crystal; space group; case; theory; remark; result
bulk crystalline SnF4; I4/mmm; etch reaction SnF4(s) + 2 C2H6(g) → SnF2(C2H5)2(g) + 2 HF(g); RPBE//r2SCAN+rVV10; only r2SCAN+rVV10 has a lab check's verdict; overall reaction energy per removed atom 1.39 eV
Ta(CH3O)5(NH2)(ads) → Ta(CH3O)5(ads) + NH2(ads) on ε-TaN(10-11) (N termination); -; -; r2SCAN+rVV10//rev-vdW-DF2; the same calculation in rev-vdW-DF2 missed its lab check; reaction barrier measured from the adsorbed reactant 0.30 eV
antipolar o-phase of Hf0.5Zr0.5O2 with space group P 2_1/b 2_1/c 2_1/a (Pbca); -; Hf16Zr16O64 SQS supercell, one configuration, matched to the polar phase's (101) plane at -3% biaxial strain, own lowest-energy orientation; r2SCAN+rVV10; -; "effective coordination number around Hf 6.8; average first-shell bond length of Hf 2.116 Å; effective coordination number around Zr 6.8; average first-shell bond length of Zr 2.127 Å; effective coordination number around O 3.4; average first-shell bond length of O 2.119 Å"
amorphous Ga-Zn mixed oxide with a molar Ga-to-Zn ratio of 1:5; -; "O atom (neighbours Zn at 1.83 Å (which has 4 O), Zn at 1.86 Å (4 O), Zn at 1.91 Å (4 O); 2.74 Å from the defect) at an O vacancy (charge +2; the missing O was bonded to 1 Ga and 2 Zn; nearest metals Ga at 2.4 Å, Zn at 2.7 Å, Zn at 2.7 Å, Zn at 2.7 Å and Zn at 2.8 Å)"; LAK on r2SCAN geometries; "such values missed their lab check; a learned potential made the glass"; "¹⁷O C_Q 2.85 MHz; asymmetry parameter η of the electric field gradient tensor 0.68"
corundum (aluminum oxide); -; substitutional iridium on the aluminum site (Ir_{Al}), charge -2, spin 1, about C3 symmetry, nucleus: O with 4 Al at 1.80 to 2.08 Å, 4.25 Å from the atom with the most spin, mean of 3 alike; HSE06; this charge is never the stable one; "isotropic hyperfine interaction with the oxygen-17 nucleus -2.24 MHz; ¹⁷O anisotropic HFCC A_aniso (A∥ = A_iso + 2A_aniso) -0.28 MHz; e²qQ/h for ¹⁷O -2.25 MHz; η_Q 0.87; spin density integrated over the atom's Voronoi cell 0.003 electrons; PAW-sphere p spin population of the atom 0.002 electrons"
Zn-Ti co-doped wurtzite Al0.67Sc0.33N with 8.33% Zn and 8.33% Ti on the cation sites; -; cell relaxed to zero stress, single Al24Sc16Ti4Zn4N48 SQS, all units switched together via the layered hexagonal phase; PBEsol; not checked against measurements; "energy barrier for polarization reversal 23.1 meV per formula unit; energy of the switched state referenced to the as-built state, dopants staying on the same sites 9.9 meV per formula unit; spontaneous polarization P_s (half the switched charge along c) 96.6 μC/cm2"
monoclinic zirconium dioxide; P2_1/c; pair made of substitutional fluorine on the oxygen site and substitutional niobium on the zirconium site (F_{O}–Nb_{Zr}), charge 0, spin 1, on the O site with 3 Zr at a mean 2.09 Å, about C1 symmetry, nucleus: Nb with 6 O at 2.09 to 2.28 Å and 1 F at 2.22 Å, part of the defect and with the most spin; r2SCAN on HSE06 geometries; "transition-metal guests' couplings missed their lab check; much of the isotropic part may be the PAW potential's error; the PAW potential put a test molecule's isotropic part far off; the orbital term is left out, and may be large; in a test radical the isotropic part was over 25% off the all-electron value"; isotropic HFCC of niobium-93 -263 MHz
breakup of surface-bound CCHCHC(C)C into adsorbed CCHCHCC and a C adatom on the (211) face of iridium already carrying 3.7 oxygen atoms per square nanometer; -; lateral cell area: 1.09 nm²; harmonic transition-state theory on optB88-vdW//rev-vdW-DF2; "the same calculation in rev-vdW-DF2 missed its lab check on clean surfaces' barriers; the layer rearranges into a higher form than its reference, and a lower one may exist"; "log10 of the forward rate constant in s⁻¹ at 200 °C -1.5; log10 of the forward rate constant in s⁻¹ at 300 °C 1.2; log10 of the forward rate constant in s⁻¹ at 400 °C 3.0; log10 k_b (s⁻¹ per site, unit coverages) at 300 °C 0.3"
tetragonal (P42/nmc) phase of Hf0.75Zr0.25O2 doped with Sc on 12.5% of cation sites, with 3.12% of the O sites vacant for charge compensation; -; relaxed lattice parameters and positions (zero stress), one Hf21Zr7Sc4O62 SQS, no configurational averaging; r2SCAN+rVV10; not checked against measurements; "VRH bulk modulus 161 GPa; shear modulus (Voigt–Reuss–Hill average) 64 GPa"
gaseous GeCl2(hfac); -; name: dichloro(hexafluoroacetylacetonato)germanium; ωB97M-V//ωB97X-D3(BJ); not checked against measurements; ionization energy (adiabatic) 7.42 eV
low quartz (silicon dioxide); -; pair made of substitutional zirconium on the silicon site and interstitial oxygen (Zr_{Si}–O_{i}), most stable configuration of each charge state; DD-r2SCAN; "depends on the cell's size; not checked against measurements"; "minimum eigenvalue of the elastic dipole tensor P(q = -2), electron chemical potential at the VBM (positive for a defect that expands the host) 0.1 eV; intermediate principal component of the defect elastic dipole in charge state -2, Fermi energy at the valence-band maximum, positive for a defect that expands the host 8.5 eV; highest elastic dipole principal value for the defect with charge -2, Fermi level at the top of the valence band (expansion positive) 18.6 eV"
4H-silicon carbide; -; pair made of substitutional oxygen on the carbon site and substitutional scandium on the silicon site (O_{C}–Sc_{Si}), most stable configuration of each charge state; DD-r2SCAN; not checked against measurements; "minimum eigenvalue of the elastic dipole tensor P(q = -1), electron chemical potential at the VBM (positive for a defect that expands the host) 7.7 eV; intermediate principal component of the defect elastic dipole in charge state -1, Fermi energy at the valence-band maximum, positive for a defect that expands the host 9.9 eV; highest elastic dipole principal value for the defect with charge -1, Fermi level at the top of the valence band (expansion positive) 31.7 eV"
gallium(III) nitride (GaN); -; pair made of substitutional sulfur on the nitrogen site and interstitial nitrogen (S_{N}–N_{i}), most stable configuration of each charge state; HSE06; not checked against measurements; "ΔE_f (q = 0) at a hydrostatic volume change ΔV/V_0 = -1.5% 387 meV; ΔE_f (q = 0) at a hydrostatic volume change ΔV/V_0 = +1.5% -376 meV; ΔE_form (-2% biaxial strain, (001) plane, q = 0) 799 meV; ΔE_form (+2% biaxial strain, (001) plane, q = 0) -810 meV; formation energy at -1% strain under [100] uniaxial stress relative to the unstrained crystal, charge state 0, energetically most favourable orientation 46 meV; formation energy at +1% strain under [100] uniaxial stress relative to the unstrained crystal, charge state 0, energetically most favourable orientation -184 meV"
surface reaction Al(CH3)2ClF(ads) + RuF4(ads) → Ru(CH3)F4(ads) + Al(CH3)ClF(ads) on Al/Ru-terminated RuAl(110); -; -; harmonic transition-state theory on r2SCAN+rVV10//rev-vdW-DF2; "the same calculation in rev-vdW-DF2 missed its lab check on barriers; only an estimate, as no saddle converged; the slab's lower magnetic state isn't used; further bonds break past the saddle"; log10 k_b (s⁻¹ per site, unit coverages) at 300 °C 2.1
beta-gallium(III) oxide; C2/m; pair made of substitutional lithium on the gallium site and substitutional silicon on the gallium site (Li_{Ga}–Si_{Ga}), charge 0, spin 1/2, on the Ga site with 4 O at a mean 1.84 Å and the Ga site with 4 O at a mean 1.84 Å, about C1 symmetry, nucleus: Si with 4 O at 1.60 to 1.67 Å, part of the defect, 4.64 Å from the atom with the most spin; DD-PBE0 on HSE06 geometries; -; spin density integrated over the atom's Voronoi cell 0.000 electrons
trifluoroacetylacetone (enol) adsorbed on bare monoclinic HfO2(-111); -; non-dissociative adsorption, θ = 0.76 nm⁻²; rev-vdW-DF2//r2SCAN+rVV10; "not checked against measurements; at best metastable, as a reacted form is lower in r2SCAN+rVV10"; adsorption energy, negative when adsorption is favourable -1.77 eV
luzonite Ga3AlAs4; P-43m; B on Ga's site, an ordered alloy, in the growth that favours it most, with chemical potentials relative to the elements of -0.24 eV for B and -0.9 eV for Ga; r2SCAN with HSE06 band edges; not checked against measurements; "defect formation energy at the valence band maximum (q = 0) 1.09 eV; ΔH_f (E_F = E_VBM + E_g/2) 1.09 eV"
formation of IrH(SiH3)2(PF3)3 from IrH(PF3)3 and Si2H6 by gas-phase oxidative addition; -; -; r2SCAN-D4//ωB97X-D3(BJ); the same calculation in ωB97M-V missed its lab check on activation energies; H(TS) − H(separated reactants) at 298 K on the singlet (S = 0) surface -8.0 kJ mol⁻¹
the aqueous cleavage of the Sn-O bond of Sn(OH)-OSnOH (a cluster model of SnO) by H2O2 (keeping its O-O bond); -; 3 further explicit waters, etchant at 1 mol/L, a path on which the metal first binds the new group; PBE0-D3(BJ)/SMD//B3LYP-D4; "this method missed its lab check; the metal has fewer neighbors than in many solids, so may react far more easily than its film; the metal may hold too few waters; ωB97M-V's barriers on metals are below measured ones; forms with a further bridge, which can be much lower, were left out"; "Gibbs free energy of activation ΔG‡ at 25 °C for the greatest climb from the reactants or any previously reached minimum 37.0 kJ mol⁻¹; base-10 logarithm of the per-bond Eyring rate in s⁻¹ at 25 °C and an etchant concentration of 1 mol L⁻¹ 6.3"
HfZrO4; Pc; Rh on Hf's site, net spin 0 μB at charge -3 and 1 μB at charge -4, in a metastable form at charge -3; DD-r2SCAN; "it has rearranged away from the named sites; one charge is never the lowest (negative U)"; "(3-/4-) charge transition level above the VBM 5.03 eV; (3-/4-) charge transition level below the CBM 1.30 eV"
reaction Cu(hfac)(cod)* → Cu(cod)* + hfac* on Al-terminated θ-CuAl2(001) precovered with 15.9 Al per nm²; -; 1.83 nm² cell, cod: 1,5-cyclooctadiene, hfac: hexafluoroacetylacetonate; harmonic transition-state theory on RPBE//rev-vdW-DF2; "the surface itself rearranges; the saddle has no imaginary mode on a rigid slab; may be too fast, as any rise to the separated fragments isn't counted"; "log10 of the forward rate constant in s⁻¹ at 200 °C 10.9; log10 of the forward rate constant in s⁻¹ at 300 °C 11.2; log10 of the forward rate constant in s⁻¹ at 400 °C 11.4"
a-In–Ga–Zn–O with cation ratio In:Ga:Zn = 2:1:1; -; "H atom (neighbours Ga at 1.64 Å (which has 4 O), In at 2.34 Å (2 O); nearest O at 2.60 and 2.64 Å) at an O vacancy with one H 3.7 Å away (charge -1; as H on metal; the missing O was bonded to 1 In, 1 Ga and 1 Zn; the metals nearest to the vacant site are In at 2.2 Å, In at 2.6 Å, Ga at 3.3 Å, Zn at 3.6 Å and Ga at 3.8 Å)"; LAK on r2SCAN geometries; "such values missed their lab check, which had only other elements; a learned potential made the glass; it may ionize in a larger cell; metals trap two of the electrons, and in HSE06 such forms are almost never as stable as charge +1; includes a lasting rearrangement of the glass"; "C_Q(²H) 0.062 MHz; asymmetry parameter η of the electric field gradient tensor 0.13"
GaAs(111)A-2×2, otherwise clean; -; "reaction H2(g) + CH3* → H* + CH4(g) (exchange with a surface group; the molecule's H atom bonds to the surface group's C atom, and the rest of the molecule stays on the surface) at a surface Ga atom, H* on an As next to the site, 1.66 nm² cell"; r2SCAN+rVV10; -; "change in activation energy on including ZPE, with the adsorbed state as the initial state 0.01 eV; ZPE(TS) − ZPE(separated reactants) 0.06 eV; zero-point vibrational energy (ZPVE) correction to the adsorption energy of the reactant before it reacts 0.05 eV; zero-point energy correction to the reaction energy from the separated reactants to the separated products 0.16 eV"
surface-hydroxylated bixbyite-structured In2O3(111) bearing 3.4 bridge-bonded OH per nm²; -; "O atom (in CH3O; bonded to C, and to 2 In of the surface) of the adsorbed product of the step OH* + MeOH → OMe* + H2O, 0.56 nm⁻² coverage"; r2SCAN+rVV10; the product may have lower forms; "bond distance R(O–C) 1.41 Å; minimum adsorbate–substrate bond length d(O–In) 2.23 Å; O-In bond length to surface (max) 2.27 Å; height above the topmost non-hydrogen atom of the adsorbate-free surface 0.0 Å"